First-principles data

Q: What does r2SCAN+rVV10 give for Ga₄P₄Se₃S₁₃ in #1?
A: The m*_DOS,e is 1.30 m₀, the m*_e along the lightest axis is 0.75 m₀, the heaviest principal electron mass is 3.89 m₀, the vertical energy gap from the conduction band edge to the next band up is 0.42 eV, the DOS effective mass m_d* for holes is 2.43 m₀ and the lowest hole effective mass in any crystal direction is 0.88 m₀.

Q: What does B3LYP give for Li₂Mo₃S₄ in #148?
A: The formation enthalpy is -1.07 eV per atom.

Q: What does r2SCAN+rVV10 give for NbWO2Cl4 in C2/m?
A: The ω_p,max/ω_p,mid is 14.3.

Task: estimate the r²SCAN result for NaZn₄N₃ in #164.
Answer: theoretical bandgap 0.00 eV

Task: estimate the G0W0 from r2SCAN, before the exciton result for RuCd2H6 in R-3.
Answer: one-shot GW bandgap before subtracting the exciton binding energy 3.82 eV

Q: What does r²SCAN give for Ru3Rh3Ge8 in C2?
A: The formation enthalpy is -0.39 eV per atom.

Q: What does r²SCAN give for LiMn₂CuAs₂ in #137?
A: The net spin moment is 0.00 Bohr magnetons per atom.

Task: estimate the PBEsol result for CaMg₃B₄ in #187.
Answer: theoretical density 2.40 g/cm^3 and DOS(E_F) 0.32 per eV per atom

Q: What does r2SCAN+rVV10 give for K2AuC6 in P-3m1?
A: The theoretical bandgap is 0.00 eV.

Task: estimate the the learned potential PET-MAD, at its own relaxed structure and not DFT's result for Hf₄Ti₂C in #166.
Answer: V_0 (MLIP-relaxed structure) 18.37 A^3/atom, formation energy from a machine learning potential at its own optimized geometries -0.308 eV per atom and MLIP energy above competing phases (MLIP-relaxed structures) 23 meV atom⁻¹

Q: What does r²SCAN give for Hf₄CuSi₄ in #12?
A: The flat-surface absorptance averaged over the solar spectrum is 47 %, the localized surface plasmon resonance quality factor −ε_1/ε_2 at 633 nm is 0.00, the reflectivity at 633 nm is 51 %, the reflectivity difference ΔR between polarisations at λ = 633 nm is 3 points and the intermediate-to-maximum principal plasma frequency ratio is 0.92.

Task: estimate the r2SCAN+rVV10 result for K₂FeGaTe₄ in #121.
Answer: maximum magnetic moment on an individual atom 3.63 μ_B, μ_0M 0.00 T and E(lowest non-FM order) − E(FM) -40 meV per magnetic atom

Task: estimate the HSE06, on the structure from r2SCAN result for CaAl2O4 in P21/c.
Answer: optical dielectric constant ε_∞ calculated with HSE06 2.72

Task: estimate the BEEF-vdW result for BiPaO₄ in #59.
Answer: net spin moment 0.00 Bohr magnetons per atom

Task: estimate the r²SCAN result for Na₂TiMoO₆ in #146.
Answer: theoretical density 4.21 g/cm^3, energy above the convex hull of competing phases 53 meV atom⁻¹ and cohesion energy 5.46 eV per atom

Q: What does phonons alone in PBEsol, at 300 K give for In₃Se₄ in #166?
A: The electronic mean free path ℓ at T = 300 K is 8.1 nm.

Q: What does r2SCAN+rVV10 give for infinite-layer SrFeO₂?
A: The E(lowest non-FM order) − E(FM) is -135 meV per magnetic atom.

Q: What does PBEsol with the coupling to phonons give for Ca₂Rh₃Ga in #166?
A: The Sommerfeld constant γ is 8.36 mJ/(mol K²).

Q: What does r2SCAN+rVV10 give for AgGeSbTe3 in P3m1?
A: The net spin moment is 0.00 Bohr magnetons per atom.

Q: What does r²SCAN give for Ce3Pt3Sb4 in I-43d?
A: The theoretical density is 10.43 g/cm^3, the energy above the convex hull of competing phases is -10 meV atom⁻¹ and the cohesion energy is 5.09 eV per atom.

Q: What does Boltzmann equation in PET-MAD, on a structure that the potential relaxed and DFT didn't give for K2BaP2 in P63/mmc (temperature: 300)?
A: The mean phonon thermal conductivity κ_ph at 300 K from the Peierls-Boltzmann equation with a learned interatomic potential is 2.72 W m-1 K-1, the κ_ph at 300 K along the most thermally conductive direction, from the BTE using a machine learning potential (MLP) is 3.13 W m-1 K-1, the LTC in the most thermally resistive direction at 300 K from the phonon Boltzmann equation with MLIP force constants is 1.90 W m-1 K-1, the max-to-min anisotropy ratio of the phonon thermal conductivity at 300 K from BTE calculations with a machine-learned force field is 1.65, the isotropic average of κ_l at 300 K in the absence of isotopic disorder (MLFF-based Boltzmann transport calculation) is 2.73 W m-1 K-1 and the mean relative phonon linewidth at 300 K (BTE, machine-learning potential) is 3.2 %.

Q: What does DD-RSH-CAM give for cristobalite-like boron phosphate?
A: The offset of the lowest direct gap above the band gap calculated with DD-RSH-CAM is 0.26 eV.

Q: What does r²SCAN give for NaLaRhH₅ in #129?
A: The formation enthalpy is -0.51 eV per atom.

Q: What does r²SCAN give for Ag₅Sn in #155?
A: The volume is 18.2 A^3/atom.